Task: estimate the rev-vdW-DF2 result for Ti(OiPr)4 adsorbed on bare Ru(0001) (coverage 0.63 per nm², intact).
Answer: shortest O(adsorbate)-Ru(surface) bond length 2.15 Å